DFT results

Cs2CuF5 (space group P4/mmm, tetragonal) by r2SCAN -> per-atom electron population of the occupied Cs(5p) states 6.0, normalized first moment of the occupied Cs 5p projected density of states about the VBM -4.96 eV, per-atom electron population of the occupied Cu(3d) states 8.7, normalized first moment of the occupied Cu 3d projected density of states about the VBM -3.35 eV, per-atom electron population of the occupied F(2p) states 5.7, normalized first moment of the occupied F 2p projected density of states about the VBM -1.83 eV
Hf4ZnGa10Al (space group P4mm, tetragonal) by r2SCAN -> ρ × λ (worst axis) 41.6 ×10⁻¹⁶ Ω m²
ScMg7 (space group I4/mmm, tetragonal) by r2SCAN -> compression modulus 42 GPa
TaPd2Pt5 (space group I4/mmm) by r2SCAN -> avg. Bader vol. (Ta) 11.3 Å^3, avg. Bader vol. (Pd) 14.8 Å^3, avg. Bader vol. (Pt) 16.5 Å^3